Calculated properties

MoV<sub>2</sub>TaO<sub>6</sub> in R3, under an applied pressure of 2.5 GPa by r2SCAN (remark: doubtful) -> average volume per atom 10.9 A^3/atom
KFr<sub>2</sub>H<sub>3</sub> in I4/mmm by LDA+SOC -> hole effective mass m<sub>h</sub>* harmonically averaged over directions 0.674 m_0, G<sub>VRH</sub> 9.72 GPa, Young's modulus E in the Hill approximation 23.20 GPa, elastic stiffness c11 22.97 GPa, elastic stiffness c12 10.11 GPa
Ag<sub>2</sub>Ni in I4/mmm by PET-OMat-S (machine-learned potential) -> G<sub>VRH</sub> 36.06 GPa, Young's modulus E in the Hill approximation 97.74 GPa, elastic stiffness c11 166.0 GPa, elastic stiffness c12 70.21 GPa, elastic stiffness c13 102.9 GPa, elastic stiffness c33 128.5 GPa
TlCdPCl6 in P312 by GW (G₀W₀@PBEsol) -> theoretical lowest direct band-gap energy E<sub>dir</sub> 4.161 eV